Simulation summary

[HSE06-D3(BJ)//r2SCAN+rVV10] 2×1-reconstructed Si(001), otherwise H-terminated, reaction SiHCl3(g) → SiHCl2* + Cl* (dissociative adsorption; SiHCl2 goes to the P atom and Cl to the Si atom) at the two atoms of one dimer (bare Si and bare P), surface supercell of 2.36 nm² (remark: r2SCAN+rVV10 missed its lab check on barriers; its electronic state is in doubt; the saddle covers only part of the step): energy barrier of the reverse step = 0.98 eV
[hybrid DFT (HSE06)] YAlGe (No. 63), r2SCAN cell and atomic positions, with b > c > a: average Fermi velocity = 8.40 ×10⁵ m/s
[B2GP-PLYP-D3(BJ)//ωB97X-D3(BJ)] the gas-phase dissociative ionization e⁻ + MoCl2Br2 → MoClBr2⁺ + Cl + 2 e⁻ (remark: not checked against measurements): thermochemical threshold Eth(0 K) = 12.14 eV
[PBE0-D3(BJ)//ωB97X-D3(BJ)] gas-phase ion-pair formation e⁻ + SiCl3(OiPr) → SiCl3⁻ + OiPr⁺ (rearranged) + e⁻ (remark: not checked against measurements): thermochemical threshold Eth(0 K) = 7.68 eV
[r2SCAN+rVV10] Pt(MeCp)Me3 adsorbed on hydroxylated monoclinic ZrO2(-111), with 4.5 bridging OH per nm², molecularly adsorbed at 0.75 per nm² (remark: not checked against measurements): E_ads (negative for stable adsorption) = -0.93 eV
[DFT (r2SCAN)] an extra Zn atom in amorphous Si4O5N2, charge 0, mean over cells (remark: a learned potential made the glass): Bader charge of Zn at the migration saddle point = 0.15 e, total magnetic moment at the transition state of migration = 0 Bohr magnetons, Zn nearest-neighbor distance at the top of the migration barrier = 2.54 Å, strain energy of the glass at the transition state of migration = 0.38 eV
[r2SCAN+rVV10] bare copper(111), reaction MoCl5 → MoCl4* + Cl* at a full inhibitor layer of acetic acid (bound by AcOH → C2H3O2* + ½ H2; 6.7 per nm²), supercell area of 1.48 nm² (remark: not checked against measurements; the inhibitors move aside, over an unknown barrier): ΔETS (vs. separated reactants) = -0.13 eV, shift of the transition-state energy by the inhibitor, inhibited less uninhibited surface, each at its best site = 3.45 eV, energy change of reaction from isolated reactants to adsorbed products = -1.44 eV
[r2SCAN-D4//PBE0-D3(BJ)] the gas-phase reaction Ir(iPr-amd)3 + H2O → Ir(OH)(iPr-amd)2 + HiPr-amd, iPr-amd: N,N'-diisopropylacetamidinato (remark: not checked against measurements; the saddle lies below the separated products; the barrier from the reactants' complex may be much higher): HTS − ΣH(separated reactants) at 298 K, one step = 74.7 kJ/mol
[HSE06 + transition-state theory with a kT/h prefactor] an O vacancy near the interface of orthorhombic Hf0.5Zr0.5O2(100) on amorphous SiO2, 0.6 Å into the amorphous SiO2 from interface 1, total charge +1, reaction: H in the O vacancy → the vacancy + H on a nearby anion (remark: one path at one site in one model; not checked against measurements): base-10 logarithm of the zero-point-corrected forward rate in s⁻¹ at 125 °C = -16.3, base-10 logarithm of the zero-point-corrected forward rate in s⁻¹ at 400 °C = -4.1, zero-point-corrected log10 of the reverse reaction rate in s⁻¹ at 125 °C = 8.4, zero-point-corrected log10 of the reverse reaction rate in s⁻¹ at 400 °C = 10.5
[ωB97M-V//ωB97X-D3(BJ)] gaseous Mo(OMe), name: methoxomolybdenum: spin multiplicity of the ground state = 6
[PBEsol on r2SCAN geometries] bare Pt(111) slab, one impact of a neutral 6.8 eV Xe atom, at peak projectile force in an impact at 30° to the surface normal on a slab at 0 K, incoming line at perpendicular distances of 1.00 and 1.90 Å from two uppermost Pt atoms (remark: not checked against measurements; one trajectory, not a mean): potential energy relative to the slab at rest and the projectile at infinity = 3.19 eV
[hybrid DFT (HSE06)] bixbyite In2O3 (Ia-3), Ir on In's site, on the 8a site with 6 O neighbours at a mean 2.18 Å (remark: a lower state may be missing): zero-phonon line for electron capture in charge state +2 = 1.48 eV, relaxation energy for electron capture in charge state +2 = 0.72 eV, mean energy of the phonons coupled to electron capture by a center of charge +2 = 70 meV, lower-bound Huang-Rhys factor for capture of an electron by the defect with charge +2 = 10.2, classical electron capture barrier for charge state +2 = 0.20 eV, PL band maximum ħω_max for radiative capture of a CBM electron in charge state +2 = 0.76 eV
[ωB97M-V//ωB97X-D3(BJ)] gas-phase ligand exchange Cu(acac)2 + AlH(CH3)2 → CuH(acac) + Al(acac)(CH3)2, acac: acetylacetonate (remark: not checked against measurements): transition-state enthalpy at 298 K (relative to the separated reactants, doublet path, step 1 of 2) = -104.8 kJ/mol
[optB88-vdW//rev-vdW-DF2] adsorbed cyclo[CH₂CH₂CH₂CH₂CHCH] on the Si-terminated tetragonal MoSi₂(112) surface (remark: the same calculation in rev-vdW-DF2 missed its lab check on binding energies): adsorption Gibbs free energy ΔG_ads(T, p) at T = 200 °C and p = 10 Pa, harmonic approximation = 0.09 eV, adsorption Gibbs free energy ΔG_ads(T, p) at T = 300 °C and p = 10 Pa, harmonic approximation = 0.37 eV, adsorption Gibbs free energy ΔG_ads(T, p) at T = 400 °C and p = 10 Pa, harmonic approximation = 0.65 eV
[ωB97M(2)//PBE0-D3(BJ)] the gas-phase reaction cyclo[C(CH3)CH2CH2CH2CH2CH] → cyclo[C(CH3)CCHCH2CH2CH2] + H2 (remark: not checked against measurements): ΔH_rxn at 298 K = 297.7 kJ/mol
[DFT (r2SCAN)] amorphous InGaZnO4 of low density (4.75 g/cm³), Ga atom (neighbours O at 1.83, 1.85 and 1.86 Å; H at 1.69 Å; nearest metal In at 2.97 Å; 1.69 Å from the defect) at an O vacancy holding two H (charge +2; as one H on metal and a hydroxyl; the missing O was bonded to 2 In, 1 Ga and 1 Zn; nearest metals Ga at 1.9 Å, In at 2.2 Å, In at 2.6 Å, Zn at 2.6 Å and Zn at 3.5 Å) (remark: such values missed their lab check; a learned potential made the glass): gallium-71 quadrupolar coupling C_Q = 15.4 MHz, η (EFG) = 0.21